{"compound": "MgPdCuGa", "space_group": "F-43m", "method": "BLYP", "remark": "without LO-TO splitting", "highest-frequency Γ mode without LO–TO splitting [cm⁻¹]": 257}